formula  space group  system  method  remark  result
zirconium monocarbide (ZrC)  #225  Nb at an interstitial site (Nb_i)  DFT (r2SCAN)  not checked against measurements  E_sol(Nb) vs. bulk Nb 8.17 eV
amorphous W36Si14N50 with one added Zr atom  -  geometry-optimized from the largest cavities, site average  DFT (r2SCAN)  not checked against measurements; a learned potential made the glass  solution energy with bulk zirconium as the reference state -2.46 eV